- AuSbPI (space group Pmc2₁, No. 26): PBE+D3(BJ) longest distance from Au to its first shell of neighbours 2.878 Å